DFT results

- tetragonal Ta2Si in I4/mcm, No. 140: PET-OMAD-S (machine-learned potential) frequency of the lowest Γ-point optical mode (negative values denote imaginary frequencies) 97.11 cm⁻¹
- tetragonal BaLaZr2O5 in P4/mmm, No. 123, on the lattice of BaLaTi2O5: vdW-DF2 electronic density of states near the Fermi level (within about 0.2 eV) 0.195 states/eV per atom